Calculated properties

Task: estimate the r²SCAN result for ScMgRhPd (F-43m).
Answer: perceptual lightness L* 78, a* value 2, b* value 12 and CIE 1976 a,b chroma 13

Q: What does r²SCAN give for Rh2GeSb (Pmn21)?
A: The perceptual lightness L* is 78, the a* value is -1, the b* value is 4 and the CIE 1976 a,b chroma is 4.

Task: estimate the r²SCAN result for Rh3Ir3Pt (R-3).
Answer: perceptual lightness L* 91, a* value -1, b* value 2 and CIE 1976 a,b chroma 2

Q: What does r²SCAN give for La2MgPd4Al3 (P-4m2)?
A: The perceptual lightness L* is 82, the a* value is -2, the b* value is 14 and the CIE 1976 a,b chroma is 14.

Task: estimate the r²SCAN+rVV10 result for CaY2Sb2 (P4/mbm).
Answer: perceptual lightness L* 68, a* value 2, b* value 2 and CIE 1976 a,b chroma 3

Q: What does r²SCAN give for LaMg9Pd3 (C2/m)?
A: The perceptual lightness L* is 86, the a* value is -3, the b* value is 10 and the CIE 1976 a,b chroma is 11.

Task: estimate the r²SCAN result for Pd9PtBi2 (P4/mmm).
Answer: perceptual lightness L* 85, a* value -1, b* value 2 and CIE 1976 a,b chroma 2

Task: estimate the r²SCAN result for MnNiSb2 (P-3m1).
Answer: perceptual lightness L* 81, a* value 0.00, b* value 7 and CIE 1976 a,b chroma 7

Task: estimate the r²SCAN result for SrMg5Ag2 (Immm).
Answer: perceptual lightness L* 90, a* value 0.00, b* value 2 and CIE 1976 a,b chroma 2

Task: estimate the r²SCAN result for Sc6BiAs2S3 (C2/m).
Answer: perceptual lightness L* 64, a* value 2, b* value -4 and CIE 1976 a,b chroma 5

Q: What does r²SCAN give for Ni2IrPd (R-3m)?
A: The perceptual lightness L* is 88, the a* value is 0.00, the b* value is 5 and the CIE 1976 a,b chroma is 5.

Q: What does r²SCAN give for LaMg6Zn4 (P-6m2)?
A: The perceptual lightness L* is 85, the a* value is 1, the b* value is 1 and the CIE 1976 a,b chroma is 1.